DFT results

Crystal; Symmetry; Method; V/N [Å^3/atom]
NiMn2TiO6; R-3; r²SCAN+U; 10.2